Simulation summary

an O vacancy in amorphous In-Ga-Zn oxide (In:Ga:Zn = 1:3:2), 168-atom sample no. 1; DD-PBE0 (remark: a learned potential made the glass; not checked against measurements; corrected for the glass's own relaxation); migration energy for long-range transport measured from the global-minimum site, charge state +2: 1.76 eV
methylated a-SiO2 representing SiOCH, with surface densities of 2.8 nm⁻² for Si-CH3 and 1.4 nm⁻² for OH, reaction O-H* + SiMe3(NEt2) → O-SiMe3* + HNEt2 (SiMe3(NEt2) = (diethylamino)trimethylsilane), cell footprint 1.45 nm²; ωB97M-V//r2SCAN+rVV10 (remark: not checked against measurements; one patch of a glass that a learned potential made; the slab may have a lower form); ΔE, separated reactants → adsorbed products: -1.56 eV; ΔEr for non-interacting reactants going to non-interacting products: -1.04 eV; E_des of the gaseous product: 0.52 eV
aminated monoclinic HfO2(001), with 3.8 bridging NH2 and 3.8 bridging OH per nm², after adsorbing 7.6 HCl per nm², 1.05 nm² cell; r2SCAN+rVV10 (remark: a rebuilt layer, which a real surface needn't reach; the starting surface has a lower form); pre-modification mean Bader charge, lifted surface N bonded to 2 added H: -1.33 e; average Bader charge after modification on lifted surface N bonded to 2 added H: -1.13 e
vacant O site in amorphous In–Ga–Zn oxide (In:Ga:Zn = 4:2:3), sample-averaged; r2SCAN + transition-state theory (remark: a learned potential made the glass; not checked against measurements); log10 of the defect diffusion coefficient in cm²/s for charge state +2 at 100 °C: -18.9; log10 of the defect diffusion coefficient in cm²/s for charge state +2 at 200 °C: -15.2; log10 of the defect diffusion coefficient in cm²/s for charge state +2 at 300 °C: -12.8; log10 of the defect diffusion coefficient in cm²/s for charge state +2 at 400 °C: -11.1
clean β-Si3N4(10-10) slab, Hf atom (in Cl2Hf; bonded to 2 Cl, and to 3 N of the surface) of reacted HfCl4 (split into Cl2Hf (on N and Si) and 2 × Cl (on Si)), 0.76 nm⁻² coverage; HSE06 ΔSCF on r2SCAN+rVV10 geometries (remark: not checked against measurements; other products may be lower; less sure, as electrons probably drifted into a level that the hole pulls down; less sure for a transition metal in a compound); hafnium 4f7/2 core-electron binding energy shift (ΔCEBE) from Hf bonded to 4 Cl in gaseous HfCl4: -1.27 eV
Na3Pt4Ge4 (I-43m), r²SCAN geometry; r2SCAN+SOC + Boltzmann transport with a constant mean free path (remark: the same calculation in r2SCAN missed its lab check); apparent carrier concentration from the magnitude of the mean Hall coefficient at 295 K: 23.5 ×10²² cm⁻³; 295 K Hall mobility per nm of MFP: 0.0985 cm²/Vs
hydroxylated wurtzite ZnO(0001) with a bridging OH density of 5.6 × 10¹⁴ cm⁻², Si atom (in C3H9Si; bonded to 3 C, and to O of the surface) of the adsorbed product of the step O-H* + SiMe3(NMe2) → O-SiMe3* + HNMe2, 0.92 nm⁻² coverage; HSE06 ΔSCF on r2SCAN+rVV10 geometries (remark: not checked against measurements; the slab has an unscreened polarization field; the product may have lower forms); Si 2p3/2 BE shift relative to gas-phase TMSDMA (Si bonded to N and 3 C): -1.64 eV
(110) silicon with a SiO2 overlayer, Si dangling bond (backed by three Si, a centre of the Pb family) near the interface, 0.8 Å into the Si from interface 2, total charge 0, reaction: Si• + H2 → Si-H + H; HISS + transition-state theory with a kT/h prefactor (remark: one path at one site in one model; the released atom ends up bonded, not free; the same calculation in HSE06 missed its lab check); lg(kf/s⁻¹), ZPE-corrected, at 125 °C: -0.9; lg(kf/s⁻¹), ZPE-corrected, at 400 °C: 5.0; log10 kr (s⁻¹, ZPE-corrected, T = 125 °C): 9.1; log10 kr (s⁻¹, ZPE-corrected, T = 400 °C): 10.9
bixbyite indium sesquioxide, complex of a lanthanum-for-indium substitution and the indium vacancy, lowest-energy structure on the migration pathway; r2SCAN (remark: a rival form or path lies close; not checked against measurements); relaxation volume (charge state -3, electron reservoir at the VBM): 19.7 Å3; ΔV_rel (q = -3, EF = EC): 3.5 Å3
Mo(110) (clean surface), reaction Si(NCO)4 → Si(NCO)3* + NCO*, surface cell area 1.12 nm², p = 10 Pa; transition-state theory on r2SCAN+rVV10 (remark: this method missed its lab check on sticking probabilities; the product can fall back, so it assumes a further step that takes 1 s); log10(net TOF / s⁻¹) at 150 °C, without competing reactions: -0.4; log10(net TOF / s⁻¹) at 250 °C, without competing reactions: -0.2; log10(net TOF / s⁻¹) at 350 °C, without competing reactions: -0.1; log10(net TOF / s⁻¹) at 450 °C, without competing reactions: 0.0
zinc and tantalum co-doped zinc blende AlN, 16.7 at.% Zn and 8.33 at.% Ta on the cation sublattice, fully relaxed, single Al36Zn8Ta4N48 SQS; r2SCAN+rVV10 (remark: not checked against measurements); a lattice parameter: 4.442 Å
gas-phase dissociative ionization e⁻ + 4-NCC6H4NH2 → C7H5N2 (SMILES N#Cc1ccc([NH])cc1) + H⁺ + 2 e⁻, parent molecule: 4-aminobenzonitrile; PBE0-D3(BJ)//ωB97X-D3(BJ); Eth (thermochemical, 0 K): 17.53 eV
A-type lanthanum(III) oxide, oxygen vacancy, charge-state-specific ground-state geometry; HSE06 (remark: the supercell may bias an open shell's anisotropy; not checked against measurements); defect level E(+1/0) − Ev, hydrostatic strain with ΔV/V₀ = -1.5%: 4.176 eV; defect level E(+1/0) − Ev, hydrostatic strain with ΔV/V₀ = +1.5%: 4.121 eV; Fermi level above EV at which the stable charge state changes between +1 and 0, with -2% biaxial strain in the (001) plane: 4.087 eV; Fermi level above EV at which the stable charge state changes between +1 and 0, with +2% biaxial strain in the (001) plane: 4.097 eV; ε(+1/0) − E_VBM under [100] uniaxial stress at -1% strain: 4.113 eV; ε(+1/0) − E_VBM under [100] uniaxial stress at +1% strain: 4.133 eV
reaction RuO(dmpd)* → Ru(dmpd)* + O* on Ru(0001), dmpd: 2,4-dimethylpentadienyl; harmonic transition-state theory on rev-vdW-DF2 (remark: this method missed its lab check on barriers; the barrier may be far too high, as the path may not begin at the reactant's lowest pose); log10 of the forward rate coefficient in s⁻¹ at 200 °C: 8.6; log10 of the forward rate coefficient in s⁻¹ at 300 °C: 9.3; log10 of the forward rate coefficient in s⁻¹ at 400 °C: 9.8; log10 of the reverse reaction rate per site in s⁻¹ at unit coverages and 300 °C: 7.5
Cu occupying an Al site at the coincidence-site-lattice Σ9 (221)[1-10] symmetric tilt boundary in CsCl-type NiAl, solute coverage of one atom per 0.74 nm²; r2SCAN (remark: not checked against measurements; the cut leaves faces that lie above the crystal's plain ones); Rice-Wang strengthening energy per solute atom (positive = strengthening, negative = embrittling), solute in its most stable site on either fracture surface: -0.05 eV; W_sep(segregated) − W_sep(clean), solute at the lowest-energy site on either fracture surface: -0.01 J/m^2; fracture-surface segregation energy, lowest over the sites of both surfaces, relative to substitutional solute in bulk NiAl (negative = attractive): -0.17 eV
SiH2F2 adsorbed on Ni/Si-terminated NiSi(111); optB88-vdW//rev-vdW-DF2 (remark: the same calculation in rev-vdW-DF2 missed its lab check on binding energies); harmonic-oscillator adsorption free energy at 10 Pa, 200 °C: 0.76 eV; harmonic-oscillator adsorption free energy at 10 Pa, 300 °C: 0.97 eV; harmonic-oscillator adsorption free energy at 10 Pa, 400 °C: 1.18 eV
PtAl (P2_13), freestanding 0.84 nm thick membrane with (111) surface orientation, made, 12 atomic planes, top and bottom surfaces differ, upper one terminated by Pt and cut 0.87 Å above the nearest underlying Al plane; r2SCAN (remark: not checked against measurements); E − E_bulk per atom at 0 K: 0.432 eV/atom; energy relative to bulk, normalised to the nominal surface area (T = 0 K): 2.02 J/m^2
6-atom Co nanocluster on a single-layer 1T-HfS2 nanosheet, unreacted with the surface; HSE06+D3(BJ)//r2SCAN+rVV10 (remark: the same calculation in r2SCAN+rVV10 missed its lab check; a larger cell may hold a lower, longer shape; rests on an intact structure that is metastable against reacting with the surface; the program warned about an electronic state; the flat form isn't level); energy of the heaped or upright form less the flat-lying form: -0.73 eV
O2 as a molecular interstitial in a low-density model of amorphous InGaZnO4 at 5.53 g/cm³, relative to O2 in the gas phase, for EF at the conduction band minimum; HSE06 (relaxed in HSE06) (remark: a learned potential made the glass; not checked against measurements, and a related check on crystals missed; without dispersion); σ(E_f) across void-adjacent sites for q = 0: 0.33 eV; σ(E_f) across void-adjacent sites for q = -1: 0.33 eV; σ(E_f) across void-adjacent sites for q = -2: 0.42 eV
a-InGaZnO (In:Ga:Zn = 1:3:6), Zn atom (bonded to 4 O at 1.97 to 2.11 Å), melt-quench model no. 4, without defects; r2SCAN with semicore states (remark: such values missed their lab check; a learned potential made the glass); QCC C_Q for Zn-67: 45.0 MHz
a-InGaZnO (In:Ga:Zn = 5:1:3), Zn atom (neighbours O at 1.93, 1.94 and 2.02 Å; H at 1.65 Å; nearest metal Zn at 2.99 Å; 1.65 Å from the defect) at an O vacancy holding one H (charge -1; as H on metal; the missing O was bonded to 1 Ga and 2 Zn; nearest metals Zn at 2.0 Å, Zn at 2.0 Å, Ga at 2.1 Å, In at 2.6 Å and Ga at 3.3 Å); r2SCAN (remark: such values missed their lab check; a learned potential made the glass; metals trap two of the electrons, and in HSE06 such forms are almost never as stable as charge +1); QCC C_Q for Zn-67: -18.5 MHz; η (EFG): 0.53
pair of neutral Ni and Pt atoms in vacuum, lowest-energy electronic state found; scalar-relativistic r2SCAN; energy spacing of the two most stable electronic configurations identified at an interatomic distance of 1.2 Å: 0.11 eV; energy spacing of the two most stable electronic configurations identified at an interatomic distance of 1.3 Å: 0.23 eV; energy spacing of the two most stable electronic configurations identified at an interatomic distance of 1.4 Å: 0.31 eV; energy spacing of the two most stable electronic configurations identified at an interatomic distance of 1.5 Å: 0.12 eV; energy spacing of the two most stable electronic configurations identified at an interatomic distance of 1.6 Å: 0.02 eV; energy spacing of the two most stable electronic configurations identified at an interatomic distance of 1.8 Å: 0.07 eV
rupture of the In–As bond of In(OH)2(H2O)-AsH2 (a molecular model of InAs) on attack by acetic acid in water, microsolvated by 3 extra waters, 1 mol/L etchant, metal binds the entering ligand first; r2SCAN-D4/SMD//B3LYP-D4 (remark: this method missed its lab check; the change with temperature is unreliable; the metal has fewer neighbors than in many solids, so may react far more easily than its film; the metal may hold too few waters; ωB97M-V's barriers on metals are below measured ones); log₁₀(k_TST/s⁻¹) per bond (80 °C, [etchant] = 1 M): 0.0
amorphous Hf0.5Zr0.5O2/amorphous SiO2 heterostructure, O atom (bonded to 2 Zr at 1.97 to 2.13 Å and 1 Hf at 2.11 Å; 5.7 Å into the amorphous Hf0.5Zr0.5O2 from the interface) in a stack; HSE06 (remark: one small model of the interface); IAO partial charge on O in the ground state: -0.75 e